Task: estimate the MACE-MPA-0 (machine-learned potential) result for tetragonal Ta4CrW3N4 (space group I4mm, no. 107).
Answer: formation energy -0.73 eV/atom

Task: estimate the PET-MAD-S 1.6 (machine-learned potential) result for tetragonal Ta2Al (space group I4/mcm, no. 140).
Answer: formation energy -0.22 eV/atom
As measured, Ta2Al (P42/mnm) has a formation enthalpy of -34.2 kJ/mol (298 K, Knudsen effusion mass spectrometry).

Task: estimate the PET-OMat-S (machine-learned potential) result for Rh2Pt5 (space group C2/m).
Answer: formation energy -0.02 eV/atom

Task: estimate the DFT (r2SCAN) result for Ca2SF2 (space group P-3m1).
Answer: formation energy -3.50 eV/atom